Calculated properties

orthorhombic HfZr$_5$Al$_6$ (Ima2, No. 46), well-separated dopants; BEEF-vdW; D(E) averaged from about 0.4 eV below to about 0.4 eV above E$_F$ 0.786 states/eV per atom
rhombohedral Ga$_6$AlN$_3$P$_4$ (R3m, No. 160), neutral N on the P site (site 2 of 4), 56-atom cell, μ$_i$ = μ$_i$(pure element); PET-OMAD-S (machine-learned potential); formation enthalpy -0.27 eV